Calculated properties

formula  system  theory  remark  min(apc, bpc, cpc) [Å]  second-longest pseudocubic lattice parameter [Å]  longest pseudocubic lattice parameter [Å]
Si-doped monoclinic HfO2 (P21/c) with 6.25% of cation sites substituted  epitaxial constraint: polar phase (001), biaxial strain 0%, orientation of lowest energy for this phase, 1 SQS, Hf30Si2O64  GGA-PBEsol  not checked against measurements  4.988  5.165  5.265
HfO2 in the orthorhombic Pbcn structure with 3.12% Si substitution on the cation sublattice  σ = 0, single SQS configuration, Hf31SiO64  GGA-PBEsol  not checked against measurements  4.888  5.172  5.683
cerium-doped tetragonal-phase HfO2 (P42/nmc), doping level 6.25% of cation sites  epitaxial constraint: polar phase (111), biaxial strain -3%, orientation of lowest energy for this phase, 1 SQS, Hf30Ce2O64  GGA-PBEsol  not checked against measurements; the tetragonal cell is distorted, and is tetragonal only on average  5.130  5.137  5.265
Hf0.5Zr0.5O2 in the orthorhombic Pbcn structure with 3.12% Mg on the cation sublattice and 1.56% charge-compensating vacancies on the O sublattice  σ = 0, single SQS configuration, Zr16Hf15MgO63  GGA-PBEsol  not checked against measurements  4.962  5.190  5.655
monoclinic (P21/c) HfO2 with Ca on 3.12% of the cation sites and compensating vacancies on 1.56% of the O sites  clamped to the polar phase's (111) plane at 0% biaxial strain, in its own lowest orientation, one quasi-random Hf31CaO63 cell  GGA-PBEsol  not checked against measurements; the monoclinic phase is strongly distorted  5.055  5.160  5.392
Sc:Hf0.5Zr0.5O2, monoclinic P21/c, with Sc on 6.25% of cation sites, compensating V_O on 1.56% and uncompensated V_O on 1.56% of O sites  σ = 0, single SQS configuration, Hf15Zr15Sc2O62  r²SCAN+rVV10  not checked against measurements  5.116  5.193  5.277
P21/c HfO2 with 12.5% of the cations replaced by La, charge-balanced by O vacancies at 3.12% site concentration  epitaxial constraint: polar phase (001), biaxial strain -2%, orientation of lowest energy for this phase, 1 SQS, Hf28La4O62  DFT-LDA  not checked against measurements  4.948  5.107  5.379
antipolar orthorhombic (Pbca) ZrO2 with Nb on 12.5% of the cation sites and compensating vacancies on 3.12% of the cation sites  stress-free, one quasi-random Zr27Nb4O64 cell  GGA-PBEsol  not checked against measurements  4.993  5.061  5.229